Computed values

Calculations on Cd3Mg2Se2Te3 (Imm2, No. 44) with LDA yield a hole conductivity effective mass (directional harmonic mean) of 0.266 m0.
Calculations on InPtTi (P-62m, No. 189) with BEEF-vdW yield a near-Fermi-level density of states (DOS, window half-width ≈ 0.4 eV) of 0.694 states/eV per atom, a spin polarization around the Fermi energy of 15.03 % and a maximum local spin moment of 0.344 Bohr magnetons.
With rVV10, we obtain for a sheet of CuAs2Se (P3m1) (1 layer) (remark: doubtful) a WF of 4.51 eV.
With r²SCAN, we obtain for a neutral Pt vacancy in PtScMg (Pnma, No. 62) (supercell of 24 atoms) a near-Fermi-level density of states (DOS, window half-width ≈ 0.4 eV) of 0.660 states/eV per atom.
Calculations on Ga2CuTe4 (I-42m, No. 121) with PET-OMAD-S (machine-learned potential) yield an average volume per atom of 28.1 Å3/atom.
With HSE06, we obtain for a (101) film of BaPt4Al4 (about 8 Å thick (on the ordered crystal's own axes), with Ga for the outermost Al) a WF of 4.23 eV.
Calculations on the Ni5SrP2 (100) surface (Immm, No. 71) (9.1 Å slab) with optPBE-vdW (remark: doubtful: it includes the strain energy of another functional's geometry) yield a surface energy σ of 1.23 J/m².
With rVV10, we obtain for AsP3Te6 (Cm, No. 8) a bulk elastic modulus of 30 GPa.
Calculations on a Mo-for-Ca substitution in Ga4CaO7 (C2/c, No. 15) (site fraction 1/4) with r²SCAN yield a length of lattice vector a of 13.04 Å, a unit-cell parameter b of 9.148 Å, a unit cell dimension c of 5.600 Å, a mean dopant–neighbour distance over the 5 closest atoms of 2.268 Å and a per-atom volume change ΔV/V_0 of -0.654 %.
Calculations on AuY2Mg (P4/mmm, No. 123) with MACE-MPA-0 (machine-learned potential) yield an average volume per atom of 25.4 Å3/atom.
With rev-vdW-DF2, we obtain for Se8TeO3 (C2, No. 5) an average bond length from Te to its 2 closest atoms of 2.599 Å and an average bond length from O to its 2 closest atoms of 1.908 Å.
With r2SCAN+D3(BJ), we obtain for a sheet of Hf3Ti2S4Se6 (Cm) (2 layers) an E_vac − E_CBM of 5.46 eV.
With N12, we obtain for the Ir3Se2Te4 (100) surface (C2/m, No. 12) (9.7 Å slab) a WF of 4.41 eV.
Calculations on a neutral S-on-In antisite (4-fold site) in In3GaTe3S (Cm) (32-atom cell) with PBEsol yield a calculated ε(lowest unoccupied) − ε(highest occupied) of 0.000 eV.
With optB88-vdW, we obtain for CuRuW2Nb4 (R-3m, No. 166) a near-Fermi-level density of states (DOS, window half-width ≈ 0.4 eV) of 0.620 states/eV per atom.
With r2SCAN0, we obtain for a neutral O vacancy (site 7 of 9) in LuLa5O9 (P3m1, No. 156) (supercell of 45 atoms) a calculated max. energy gap near E_F of 4.458 eV and a calculated ε(lowest unoccupied) − ε(highest occupied) of 1.789 eV.
With r2SCAN+SOC, we obtain for a neutral Al vacancy in AlAu2Pd3 (C2/m, No. 12) (supercell of 36 atoms) a near-Fermi-level density of states (DOS, window half-width ≈ 0.4 eV) of 0.308 states/eV per atom.
With HSE06, we obtain for an Al-for-Cu substitution in stannite-type ZnCu2GeSe4 (site fraction 1/10) (remark: doubtful: it includes the strain energy of another functional's geometry) a substitution energy of 0.70 eV.
With rSCAN, we obtain for a neutral H interstitial in Ge7Si7C2 (Cm) (32-atom cell) (remark: doubtful: the moment doesn't fit the electron count, so bands are partly filled on this k-mesh) a total spin moment m_s of the cell of 0.573 Bohr magnetons and a maximum local spin moment of 0.202 Bohr magnetons.
Calculations on a Bi-for-vanadium substitution in VRb2As2 (Ibam, No. 72) (site fraction 1/6) with HSE06 yield a calculated ε(lowest unoccupied) − ε(highest occupied) of 0.508 eV, a total spin moment m_s of the cell of 4 Bohr magnetons and a maximum local spin moment of 1.634 Bohr magnetons.
With optB88-vdW, we obtain for C15 Al2Sc (Fd-3m, No. 227) a near-Fermi-level density of states (DOS, window half-width ≈ 0.4 eV) of 0.550 states/eV per atom.
With r²SCAN, we obtain for a neutral Ni vacancy in Ni4ZrHf (F-43m, No. 216) (supercell of 24 atoms) a mean outward NN displacement Δr around the defect of -0.042 Å and a maximum host-atom displacement of 0.202 Å.
Calculations on Sc3Ni4Ge2Si2 (Immm) with r²SCAN yield a near-Fermi-level density of states (DOS, window half-width ≈ 0.4 eV) of 0.476 states/eV per atom.
With LDA, we obtain for neutral In on the Ag site in Ga2InAg (P4/mmm, No. 123) (32-atom supercell, referenced to the pure elements) (remark: doubtful: it includes the strain energy of another functional's geometry) a defect formation enthalpy ΔH_f of 0.06 eV.
Calculations on a thin (010)-oriented layer of Pt2TaSi3 (thickness ≈ 9 Å, indices referred to the ordered cell, V substituted for the outermost Ta) with HSE06 yield a near-Fermi-level density of states (DOS, window half-width ≈ 0.2 eV) of 0.244 states/eV per atom.
With mTASK, we obtain for the AuAsTe (001) surface (C2/m, No. 12) (13.1 Å slab) an E_vac − E_CBM of 4.04 eV.
Calculations on Al2Rb2As2O (P-1, No. 2) with HSE06 yield a length of lattice vector a of 11.72 Å, a unit-cell parameter b of 4.043 Å, a unit cell dimension c of 8.290 Å, a crystal density of 3.801 g/cm^3, a mean nearest-neighbour (NN) spacing of 2.395 Å and an average bond length from Rb to its 12 closest atoms of 3.548 Å.
With r²SCAN, we obtain for a neutral La vacancy (site 2 of 2) in La6CO5 (C2/m) (36-atom cell) a near-Fermi-level density of states (DOS, window half-width ≈ 0.4 eV) of 0.332 states/eV per atom.
With PBEsol, we obtain for Cs2NiBi2 (Cmcm) a ΔH_f of -0.24 eV atom⁻¹.
With r2SCAN50, we obtain for neutral Sb on the In site in AlInPSb (Pmc21, No. 26) (supercell of 32 atoms) a calculated max. energy gap near E_F of 2.766 eV and a calculated ε(lowest unoccupied) − ε(highest occupied) of 2.766 eV.
Calculations on Te substituting for I in Li3ClI2 (Imm2) (1 in 10) with PBE0 yield a calculated max. energy gap near E_F of 2.901 eV, a calculated ε(lowest unoccupied) − ε(highest occupied) of 2.378 eV, a total spin moment m_s of the cell of 1 Bohr magnetons and a maximum local spin moment of 0.486 Bohr magnetons.
With AM05, we obtain for neutral Mo on the Co site in Ni2CoMoSi5 (I-4m2, No. 119) (45-atom supercell, referenced to the pure elements) (remark: doubtful: it includes the strain energy of another functional's geometry) a defect formation enthalpy ΔH_f of 2.14 eV.